First-principles data

hcp-Ru (213̄1) twin boundary (solute: Cl), GB solute coverage = 1.07 atoms nm⁻² by RPBE (remark: the same calculation in r2SCAN missed its lab check) → E_seg at the most stable site (reference: most stable site in bulk Ru, negative = bound) -2.21 eV